First-principles data

SiGe in Iba2 / Tersoff (force field) / alloy formation energy referenced to the Ia-3 phases of silicon and germanium 8.933 meV/atom